First-principles data

[transition-state theory on RPBE//r2SCAN+rVV10] α-cristobalite SiO2(101) slab terminated by 4.9 single Si–OH groups per nm² of surface, etch step (*O)3SiCl + HF(g) → (*O)2SiClF + *OH (HF breaking the Si-O back bond), 1.63 nm² cell (remark: r2SCAN+rVV10 missed its lab check on barriers): log₁₀[r(1 Torr, 25 °C)/s⁻¹] for reaction from the gas phase (r per free site) = -20.0, log₁₀[r(1 Torr, 250 °C)/s⁻¹] for reaction from the gas phase (r per free site) = -10.4, log₁₀[r(1 Torr, 600 °C)/s⁻¹] for reaction from the gas phase (r per free site) = -5.3, log₁₀[k(25 °C)/s⁻¹] for reaction from the adsorbed complex = -14.9, log₁₀[k(250 °C)/s⁻¹] for reaction from the adsorbed complex = -3.2, log₁₀[k(600 °C)/s⁻¹] for reaction from the adsorbed complex = 3.0
[transition-state theory on rev-vdW-DF2//r2SCAN+rVV10] otherwise Cl-covered Si(001)-2×1, reaction SiH2Cl2(g) → SiHCl2* + H* (dissociative adsorption) at the two atoms of one dimer (bare Si and bare Si), 2.36 nm² cell (remark: r2SCAN+rVV10 missed its lab check on barriers): log10 of the gas-surface reaction rate in s⁻¹ per free site at a reactant gas pressure of 1 Torr and 400 °C = 2.2, log10 of the gas-surface reaction rate in s⁻¹ per free site at a reactant gas pressure of 1 Torr and 600 °C = 2.0, log10 of the gas-surface reaction rate in s⁻¹ per free site at a reactant gas pressure of 1 Torr and 800 °C = 1.9, log10 of the gas-surface reaction rate in s⁻¹ per free site at a reactant gas pressure of 1 Torr and 1000 °C = 1.9, lg(k/s⁻¹), adsorbed state → TS, at 400 °C = 9.2, lg(k/s⁻¹), adsorbed state → TS, at 600 °C = 9.9
[transition-state theory on HSE06-D3(BJ)//r2SCAN+rVV10 with a ωB97M-V cluster correction] strained Si0.5Ge0.5(001)-(2×1):H, lattice-matched in plane to Si (−2.0%), with the reaction site excluded from the H coverage, reaction Ge2H6(g) → GeH3* + GeH3* (dissociative adsorption) at the two atoms of one dimer (bare Ge and bare Ge), 2.36 nm² cell (remark: r2SCAN+rVV10 missed its lab check on barriers; one random arrangement of the alloy): log10 of the gas-surface reaction rate in s⁻¹ per free site at a reactant gas pressure of 1 Torr and 400 °C = -3.1, log10 of the gas-surface reaction rate in s⁻¹ per free site at a reactant gas pressure of 1 Torr and 600 °C = -2.0, log10 of the gas-surface reaction rate in s⁻¹ per free site at a reactant gas pressure of 1 Torr and 800 °C = -1.3, log10 of the gas-surface reaction rate in s⁻¹ per free site at a reactant gas pressure of 1 Torr and 1000 °C = -0.8, lg(k/s⁻¹), adsorbed state → TS, at 400 °C = 3.6, lg(k/s⁻¹), adsorbed state → TS, at 600 °C = 5.6
[transition-state theory on r2SCAN+rVV10] β-Si3N4(0001) with 6.0 × 10¹⁴ NH2/cm² and 6.0 × 10¹⁴ NH/cm², etch step (*N)HfF3 + H2O(g) → *NH + HfF3(OH)(g) (H2O breaking the last Hf-N back bond; once the site has reacted with 2 HF; Hf in place of the reacting Si atom; the site also has a dative bond to *NH2), 1.50 nm² cell (remark: this method missed its lab check on barriers; the products lie above the transition state): log₁₀[r(1 Torr, 25 °C)/s⁻¹] for reaction from the gas phase (r per free site) = 0.5, log₁₀[r(1 Torr, 250 °C)/s⁻¹] for reaction from the gas phase (r per free site) = 0.7, log₁₀[r(1 Torr, 600 °C)/s⁻¹] for reaction from the gas phase (r per free site) = 0.9, log₁₀[k(25 °C)/s⁻¹] for reaction from the adsorbed complex = 2.9, log₁₀[k(250 °C)/s⁻¹] for reaction from the adsorbed complex = 6.9, log₁₀[k(600 °C)/s⁻¹] for reaction from the adsorbed complex = 9.0
[transition-state theory on rev-vdW-DF2//r2SCAN+rVV10] InP(100)-(2×2), ending in P dimers with one H each, etch step *In + *PH2 + HF(g) → *In-F + PH3(g) (HF turning PH2 into PH3; once the site has reacted with 1 HF), 1.39 nm² cell (remark: not checked against measurements; a spin crossing wasn't calculated; the products lie above the transition state): log10 of the rate of passing over the activation barrier in s⁻¹ per available site, gas reactant at 1 Torr, 25 °C = 2.0, log10 of the rate of passing over the activation barrier in s⁻¹ per available site, gas reactant at 1 Torr, 250 °C = 2.2, log10 of the rate of passing over the activation barrier in s⁻¹ per available site, gas reactant at 1 Torr, 600 °C = 2.3, log10 of the rate coefficient in s⁻¹ for crossing the activation barrier from the adsorbed state, 25 °C = 3.6, log10 of the rate coefficient in s⁻¹ for crossing the activation barrier from the adsorbed state, 250 °C = 7.1, log10 of the rate coefficient in s⁻¹ for crossing the activation barrier from the adsorbed state, 600 °C = 9.0
[transition-state theory on RPBE//r2SCAN+rVV10] hydrogen-covered germanium (111) surface, reaction SiCl4(g) + H* → SiCl3* + HCl(g) (exchange with a surface group; the two bonds swap partners) at a surface Ge atom, 1.25 nm² cell (remark: not checked against measurements): log10 of the gas-surface reaction rate in s⁻¹ per free site at a reactant gas pressure of 1 Torr and 300 °C = -22.1, log10 of the gas-surface reaction rate in s⁻¹ per free site at a reactant gas pressure of 1 Torr and 400 °C = -18.4, log10 of the gas-surface reaction rate in s⁻¹ per free site at a reactant gas pressure of 1 Torr and 500 °C = -15.6